First-principles data

We ran r2SCAN+rVV10 on GdPSeS3 [P21/m, #11] (remark: Some of its fitted couplings may be false, so none of these values can be relied on) and found that its mean combined spin moment of each Gd atom and the polarization it induces is 7 μ_B.
We ran DFT (r2SCAN) on Sr2YCo2GaO7 [Ima2] and found that its mean combined spin moment of each Co atom and the polarization it induces is 2.84 μ_B.
We ran r2SCAN+U+rVV10 on HgCoBr4 [P-42c, #112] and found that its mean combined spin moment of each Co atom and the polarization it induces is 3 μ_B.
We ran r2SCAN+U on EuMn2Sb2 [P-3m1, #164] and found that its mean combined spin moment of each Eu atom and the polarization it induces is 7.03 μ_B and its mean combined spin moment of each Mn atom and the polarization it induces is 4.67 μ_B.
We ran r2SCAN+U on LaMn3Rh4O12 [Im-3, #204] and found that its mean combined spin moment of each Mn atom and the polarization it induces is 4 μ_B.
When CaCu3Ge4O12 [Im-3, #204] is calculated with DFT (r2SCAN), the mean combined spin moment of each Cu atom and the polarization it induces is 1 μ_B.
We ran r2SCAN+U on MnInF3 [Pm-3m, #221] and found that its mean combined spin moment of each Mn atom and the polarization it induces is 5 μ_B.
When KNaFeO3 [C2/c] is calculated with DFT (r2SCAN), the mean combined spin moment of each Fe atom and the polarization it induces is 3.89 μ_B.
When Li2Cu2IrO6 [C2/m] is calculated with DFT (r2SCAN), the mean combined spin moment of each Cu atom and the polarization it induces is 0.98 μ_B and the mean combined spin moment of each Ir atom and the polarization it induces is 2.34 μ_B.
When V2MoRh [P4/mmm, #123] is calculated with DFT (r2SCAN), the mean combined spin moment of each V atom and the polarization it induces is 0.37 μ_B.
When ZnMnIn2Br6 [P1, #1] is calculated with r2SCAN+U+rVV10, the mean combined spin moment of each Mn atom and the polarization it induces is 5 μ_B.
When Ca2Cr2O7 [C2/m, #12] is calculated with r2SCAN+U, the mean combined spin moment of each Cr atom and the polarization it induces is 1 μ_B.
We ran r2SCAN+U on LiFeF3 [P21/m, #11] and found that its mean combined spin moment of each Fe atom and the polarization it induces is 4 μ_B.
We ran r2SCAN+U on Mg2SnVO6 [P1, #1] and found that its mean combined spin moment of each V atom and the polarization it induces is 1 μ_B.
We ran r2SCAN+U on Mn2GaCrO6 [P1] and found that its mean combined spin moment of each Cr atom and the polarization it induces is 3 μ_B.
We ran DFT (r2SCAN) on Zr2VMn3 [P63/mmc] and found that its mean combined spin moment of each V atom and the polarization it induces is 2.05 μ_B and its mean combined spin moment of each Mn atom and the polarization it induces is 2.03 μ_B.